Calculated properties

| Formula | Space group | Case | Theory | Remark | Result |
|---|---|---|---|---|---|
| triclinic C10H8Br2Cl2N2Pd | P-1, triclinic | external pressure of 1 GPa | rVV10 | doubtful | harmonic mean of the directional hole effective masses 3.127 m_e |
| BaCaCdP2 | Cmc21 | - | PET-OMat-S (machine-learned potential) | - | atomic volume 27.0 Å^3/atom |
| rhombohedral Ti2CoCuAl4 | R-3m, rhombohedral | (11-20) in-plane biaxial strain of -1% | EAM (force field) | - | E(ε) − E(0) 0.819 meV per atom; avg. in-plane stress (+ = tension) -0.800 GPa |
| In7N3Sb2As2 | P1 | - | SevenNet-l3i5 (machine-learned potential) | - | lowest zone-centre optic mode frequency (negative when imaginary) 46.88 cm-1 |